Calculated properties

Q: What does r²SCAN give for an O atom (bonded to 3 In and 1 Zn; 3.62 Å from the defect) at an O vacancy (charge 0; the missing O was bonded to 3 In and 1 Zn; nearest metals In at 1.8 Å, In at 2.0 Å, Zn at 2.5 Å, In at 2.7 Å and In at 3.5 Å) in a-InZnO (In:Zn = 1:3) (remark: such values missed their lab check; a learned potential made the glass; it may ionize in a larger cell)?
A: The nuclear quadrupole coupling constant C_Q of ¹⁷O is -1.73 MHz and the electric field gradient asymmetry parameter is 0.32.

Q: What does collision-limit rate theory on r2SCAN-D4//ωB97X-D3(BJ) give for the ligand-exchange pathway from WH2Cl3 + BH3 to WH3Cl2 + BH2Cl in the gas phase (remark: not checked against measurements; no saddle was found, and the real rate may be far lower; a structure keeps a stray imaginary mode; strong spin-orbit coupling is left out)?
A: The upper limit to log₁₀ k at 100 °C (high-pressure limit, k in cm³ molecule⁻¹ s⁻¹) is -10.4, the upper limit to log₁₀ k at 200 °C (high-pressure limit, k in cm³ molecule⁻¹ s⁻¹) is -10.1, the upper limit to log₁₀ k at 300 °C (high-pressure limit, k in cm³ molecule⁻¹ s⁻¹) is -9.8 and the upper limit to log₁₀ k at 400 °C (high-pressure limit, k in cm³ molecule⁻¹ s⁻¹) is -9.7.

Task: estimate the rev-vdW-DF2 result for gaseous Yb(C2H12B2N)2(thf)2 (C2H12B2N has SMILES [BH3-][N+]([BH3-])(C)C) (from the crystal with space group P21/c, 4 formula units per primitive cell) (remark: the crystal's bond lengths may be wrong, to judge by measurements).
Answer: total dipole moment 6.02 D, mean Yb-O bond length 2.335 Å and mean Yb-B bond length 2.737 Å

Task: estimate the r²SCAN result for an interstitial H atom paired with an Al atom occupying a Zn lattice site in ZnTe (charge 0, C3v symmetry, local vibrational mode: the 3rd highest of 3, 2-fold degenerate).
Answer: harmonic frequency 318 cm⁻¹ and harmonic wavenumber for a supercell of 64 lattice sites with single-k-point sampling 313 cm⁻¹

Task: estimate the ωB97M-V/SMD//B3LYP-D4 with no outer waters result for the formation of [Hf(C7H4O3)(H2O)6]²⁺ from [Hf(OH)2(H2O)6]²⁺ and C7H6O3 with release of 2 H2O in aqueous solution (ligand, in any protonation state: salicylate) (remark: not checked against measurements, and ωB97M-V/SMD's mean absolute error on binding constants is 9.3 log units).
Answer: log K value for the reaction at 25 °C 5.3 and standard reaction free energy ΔG° at 25 °C -30.0 kJ/mol

Q: What does optB88-vdW//rev-vdW-DF2 give for the reaction 3 Zn(C2H5)2(g) + MoOCl3(g) → Mo(s) + 3 Zn(C2H5)Cl(g) + 5/2 C2H4(g) + CO(g) + 5/2 H2(g) (remark: this method missed its lab check, putting depositions too far uphill)?
A: The ΔE_el for the reaction is 1.64 eV, the Gibbs free energy of reaction at 200 °C and 1 bar partial pressure of each gas is -2.03 eV, the Gibbs free energy of reaction at 300 °C and 1 bar partial pressure of each gas is -2.66 eV and the Gibbs free energy of reaction at 400 °C and 1 bar partial pressure of each gas is -3.29 eV.

Q: What does r2SCAN+rVV10 give for one HF molecule on free-standing pristine monolayer InSe (remark: r2SCAN+rVV10 missed its lab check on the few such cases measured)?
A: The E_ad at the equilibrium physisorption distance (negative means bound) is -0.170 eV.

Q: What does r2SCAN on HSE06 geometries give for substitutional N paired with substitutional C in Ge (at the measured lattice, charge -2, spin 1/2, about C1 symmetry, nucleus: Ge with 3 Ge at 2.49 to 2.53 Å, with the most spin) (remark: probably depends on the cell's size; the isotropic part lacks core polarization)?
A: The ⁷³Ge isotropic HF parameter a is -178 MHz and the uniaxial part (A∥ − A_iso)/2 of the Ge-73 hyperfine tensor is -7.45 MHz.

Task: estimate the rev-vdW-DF2 result for the reaction CH3CH2I* → CH2CH2I* + H* on Ru(0001) precovered with 1.3 cod per nm² (1.59 nm² cell, cod: 1,5-cyclooctadiene) (remark: the saddle is mainly another motion than the bond's breaking; a reactant or product has no intact minimum; further bonds break past the saddle).
Answer: C-H bond length in the transition state (breaking bond) 1.15 Å, imaginary frequency of the transition state (magnitude, rigid slab) 105 cm⁻¹, net Bader charge of the adsorbate at the transition state -0.10 e and ZPVE correction to the forward barrier height -0.07 eV

Task: estimate the r²SCAN result for Sr on Hf's site next to Ta on Hf's site in monoclinic HfO2 in P21/c (in its lowest form at each charge) (remark: its two charges lie on unlike sites or axes; not checked against measurements).
Answer: (0/-1) charge transition level above the VBM 0.29 eV, pressure dependence of the (0/-1) level above E_V, d(E_T − E_V)/dP 2 meV/GPa and rate of change with pressure of E_C − E_T for the (0/-1) level 4 meV/GPa

Q: What does r²SCAN give for an interstitial H atom paired with a vacancy on the P sublattice in GaP (charge 0, C2v symmetry, local vibrational mode: the highest of 3) (remark: the cell may be too small; may depend on the cell's size and k-points; rough, as the stretch pulls hard on its neighbours)?
A: The harmonic frequency shift on replacing the defect's hydrogen with deuterium is -231.6 cm⁻¹ and the H/D wavenumber ratio in the harmonic approximation on deuteration of the defect is 1.387.

Q: What does r2SCAN+rVV10 give for charge-compensated Gd-doped tetragonal HfO2 (P42/nmc) with Gd on 6.25% of cation sites and vacancies on 1.56% of O sites (film constrained in plane to the (111) net of the polar phase, biaxially strained by +3%, own lowest-energy orientation, alloy modeled by one Hf30Gd2O63 SQS) (remark: this method missed its lab check; the tetragonal cell is distorted, and is tetragonal only on average)?
A: The energy referenced to the polar Pca21 film is -7.2 meV per formula unit.

Q: What does HSE give for a vanadium atom occupying a Ta lattice site in Ta3N5 in Cmcm, No. 63 (8f site, 6-fold N coordination, ⟨d⟩ = 2.09 Å)?
A: The r_min(V–N), charge state q = +4 is 1.79 Å, the magnitude of the V displacement from its lattice site for defect charge +4 is 0.37 Å, the r_min(V–N), charge state q = 0 is 1.72 Å, the magnitude of the V displacement from its lattice site for defect charge 0 is 0.18 Å, the r_min(V–N), charge state q = -1 is 1.86 Å and the magnitude of the V displacement from its lattice site for defect charge -1 is 0.13 Å.

Q: What does RPBE on r2SCAN geometries give for an added K atom in a-Ta4N (geometry-optimized from the largest cavities, site average) (remark: the same calculation in r2SCAN missed its lab check; a learned potential made the glass; some hops end in hardly any well; single hops understate the barrier to diffusion)?
A: The E_m of the easiest single hop is 1.82 eV and the transition-state solution energy for the easiest hop, relative to bulk potassium is 6.90 eV.

Task: estimate the HSE06 on r2SCAN geometries result for an In atom (bonded to 5 O; 3.80 Å from the defect) at interstitial H (charge -1; as H on metal; nearest metals Zn at 1.8 Å, In at 2.0 Å, In at 3.3 Å, In at 3.3 Å and In at 3.4 Å) in amorphous In-Zn oxide (In:Zn = 5:1) (remark: such values missed their lab check, which had only other elements; a learned potential made the glass; usually not the lowest form at this charge).
Answer: ¹¹⁵In C_Q -178 MHz

Task: estimate the r²SCAN result for As on O's site in α-Al2O3 in R-3c (net spin 1 μB at charge +4 and 0 μB at charge +3) (remark: it has rearranged away from the named sites; an unsure charge correction; such values missed their lab check).
Answer: 0 K emission peak width (FWHM) for capture of a CBM electron by the +4 charge state 0.68 eV

Task: estimate the r2SCAN with a full core hole result for an O atom (neighbours In at 2.06 Å (which has 5 O), In at 2.12 Å (6 O), In at 2.17 Å (7 O)) in amorphous In-Ga-Zn oxide (In:Ga:Zn = 3:1:1) (defect-free, quenched sample 7, 1 eV broadening, energy scale calibrated to ZnO's measured peak) (remark: not checked against measurements; a learned potential made the glass).
Answer: maximum cross-section σ_max of the 1st of 2 O K-edge absorption peaks 1.21 Mb and O K-edge XAS intensity at the top of peak 2 of 2 (as a cross section) 0.70 Mb

Task: estimate the TASK on r2SCAN+rVV10 geometries result for a short-circuited Mo(110)/Hf0.5Zr0.5O2(001)/Mo(110) capacitor with a polar Pca2_1 film (8 cation planes thick, ordered alloy, bcc Mo strained to fit the film, abrupt single-domain model, polarization counted from cubic fluorite, with Zr in place of all the outermost cations at its top interface) (remark: not checked against measurements; such voltages were far off in lab checks, mostly with the wrong sign).
Answer: built-in voltage V_bi (top minus bottom electron barrier, D = 0) 0.43 V

Q: What does HSE give for an Au atom occupying a Ge lattice site in rutile GeO2 (most stable geometry for each charge state) (remark: not checked against measurements)?
A: The Ω_rel at q = 0 is 9.8 Å^3.

Q: What does r²SCAN give for Ga at the Σ11 (113)[1-10] symmetric tilt grain boundary in fcc Al (substituting for Al 1.3 Å from the boundary plane, one solute atom per 0.93 nm²) (remark: this method missed its lab check)?
A: The E_seg relative to a substitutional site in bulk Al (negative if bound) is -0.14 eV.

Q: What does r²SCAN give for an O atom (bonded to 4 In; 3.97 Å from the defect) at an O vacancy holding two H (charge 0; as two H on metals; the missing O was bonded to 3 In; nearest metals In at 2.1 Å, In at 2.2 Å, In at 2.2 Å, In at 3.0 Å and In at 3.4 Å) in amorphous multicomponent oxide with In, Ga and Zn cations in a mole ratio of 4:1:1 (remark: not checked against measurements; a learned potential made the glass; with the core hole its sign may differ)?
A: The initial-state ΔBE(O 1s) vs. the O mean in the defect-free film is 0.44 eV and the initial-state contribution to the O 1s binding energy shift, referenced to the same atom with no defect present is -0.04 eV.

Q: What does r2SCAN+rVV10 give for the band of the C-H stretch of CH bonded to two C and O (3 modes per cell) at the reacting site after the step O-H* + Hf(OiPr)4 → O-Hf(OiPr)3* + iPrOH on α-cristobalite SiO2(101) with 4.9 single silanols per nm² (1.6 nm² cell) (remark: the product may have lower forms)?
A: The average bond length for the stretching mode is 1.100 Å and the k_∥ (Cartesian, interatomic, along the bond) is 27.8 eV/Å².

Task: estimate the RPBE ΔSCF on r2SCAN+rVV10 geometries result for a C atom (in CH2O; bonded to H and O, and to 3 Ta of the surface) of reacted HCOOH (split into CH2O (on Ta) and O (on Ta)) on bare θ-TaN(0001), ending in Ta (coverage 1.12 per nm²) (remark: not checked against measurements; the surface is metastable, as it has a lower form; other products may be lower).
Answer: work-function-corrected C 1s binding-energy shift (φ of the adsorbate-free surface added) relative to C coordinated by H and 2 O in the free HCOOH molecule -6.02 eV

Task: estimate the r²SCAN result for a vacancy on the N sublattice paired with a Ca atom occupying an Al lattice site in AlN (N↑ − N↓ equivalent to 0 μB at q = 0 and 1 μB at q = -1) (remark: the carrier changes its orbital on the way; from an extrapolated curve; such barriers missed their lab check, and real ones can be far lower).
Answer: classical activation energy for electron capture at charge 0, from the CC diagram 0.00 eV

Task: estimate the rev-vdW-DF2 result for Ir(cyclo[C(CH2)CHCHCHCH])(chd)* → Ir(chd)* + cyclo[C(CH2)CHCHCHCH]* on Ir(100) (chd: 1,3-cyclohexadiene) (remark: this method missed its lab check; an adsorbate's ring lies on the surface, and has nearly left its metal; the barrier may be far too high, as the path may not begin at the reactant's lowest pose).
Answer: E_a from the adsorbed reactant 1.23 eV

Q: What does optB88-vdW//rev-vdW-DF2 give for the reaction TiBr4* → TiBr3* + Br* on Al-terminated γ-TiAl(110) precovered with 8.8 H per nm² (1.37 nm² cell) (remark: the same calculation in rev-vdW-DF2 missed its lab check on clean surfaces' barriers)?
A: The E_a from the adsorbed reactant is 0.32 eV, the TS energy vs. gas-phase reactant is -2.26 eV and the coverage-induced shift of the transition-state energy from its clean-surface value, both relative to the gas phase is -0.20 eV.

Task: estimate the r2SCAN on HSE06 geometries result for Ag on Zn's site next to a vacancy of Zn in wurtzite ZnO in P63mc (charge -2, spin 1/2, about Cs symmetry, nucleus: O with 3 Zn at 1.89 Å, 3.33 Å from the atom with the most spin, mean of 2 alike) (remark: in a test radical the isotropic part was over 25% off the all-electron value).
Answer: Fermi contact hyperfine coupling a_iso of ¹⁷O -5.74 MHz and anisotropic part b of the ¹⁷O hyperfine interaction (A∥ = a_iso + 2b) -1.90 MHz

Task: estimate the LAK on r2SCAN geometries result for an O atom (bonded to 1 In, 1 Ga and 2 Zn; 2.90 Å from the defect) at interstitial H (charge -1; as a hydroxyl; nearest metals Zn at 2.4 Å, Zn at 2.4 Å, Zn at 2.4 Å, Ga at 2.6 Å and In at 2.7 Å) in amorphous In-Ga-Zn oxide (In:Ga:Zn = 5:1:6) (remark: such values missed their lab check; a learned potential made the glass; it may ionize in a larger cell; metals trap two of the electrons, and in HSE06 such forms are almost never as stable as charge +1; includes a lasting rearrangement of the glass).
Answer: nuclear quadrupole coupling constant C_Q of ¹⁷O 2.49 MHz

Q: What does ωB97M-V//ωB97X-D3(BJ) give for the reactant complex for gas-phase oxidative addition of HBr to PtCl2(CO) to give PtHBrCl2(CO) (S = 0) (remark: not checked against measurements)?
A: The enthalpy change from the free reactants at 298 K is -92.7 kJ/mol.

Q: What does transition-state theory with Eckart tunneling on PBE0-D3(BJ)//ωB97X-D3(BJ) (ωB97X-V for some structures) give for the gas-phase protolysis WHCl4 + H2 → WH2Cl3 + HCl (remark: the same calculation in ωB97M-V missed its lab check on rates; strong spin-orbit coupling is left out)?
A: The log10 of the high-pressure-limit rate constant (cm³ molecule⁻¹ s⁻¹) at 100 °C is -23.4, the log10 of the high-pressure-limit rate constant (cm³ molecule⁻¹ s⁻¹) at 200 °C is -21.0, the log10 of the high-pressure-limit rate constant (cm³ molecule⁻¹ s⁻¹) at 300 °C is -19.4 and the log10 of the high-pressure-limit rate constant (cm³ molecule⁻¹ s⁻¹) at 400 °C is -18.3.

Task: estimate the HSE result for Fe on Ga's site next to Li on Ga's site in wurtzite GaN in P63mc (charge 0, spin 5/2, about C1 symmetry, nucleus: Ga with 4 N at 1.94 to 1.95 Å, 3.21 Å from the atom with the most spin) (remark: the ground state is unsure; may be spin-contaminated; the isotropic part lacks core polarization).
Answer: ⁶⁹Ga principal hyperfine coupling constant (smallest in magnitude) 17.9 MHz, ⁶⁹Ga principal hyperfine coupling constant (second largest in magnitude) 18.4 MHz and gallium-69 hyperfine parameter along the principal axis of strongest coupling 23.3 MHz

Q: What does PBEsol on HSE06 geometries give for N on C's site next to S on C's site in C in Fd-3m (charge 0, spin 1/2, about Cs symmetry, nucleus: C with 3 C at 1.50 to 1.54 Å and 1 S at 1.68 Å, 1.68 Å from the atom with the most spin, mean of 2 alike) (remark: this charge is never the stable one)?
A: The ¹³C Fermi contact term a is 52.6 MHz, the b(¹³C) (where A∥ = a + 2b) is 2.65 MHz and the net unpaired spin inside the atomic Voronoi polyhedron is 0.037 electrons.